First-principles data

We ran r2SCAN ΔSCF on r2SCAN+rVV10 geometries on a surface Rh atom (bonded to H and 9 Rh; level with the adsorbate-free surface's top heavy atom; one of 6 alike) beside reacted SiH3(NiPr2) (split into C6H14NSi (on Rh) and 3 × H (on Rh)) on bare Rh(111) (coverage 1.01 per nm²) (remark: its lab check passed, but had no case like this; other products may be lower) and found that its core-level Rh 3d5/2 binding energy (from the Fermi level, calibrated to one measured line) is 306.83 eV, its core-level Rh 3d5/2 binding-energy shift (relative to the substrate's own line) is -0.39 eV, its initial-state part of the Rh 3d5/2 shift (relative to the substrate's own line) is -0.44 eV and its final-state (screening) part of the Rh 3d5/2 shift (relative to the substrate's own line) is 0.05 eV.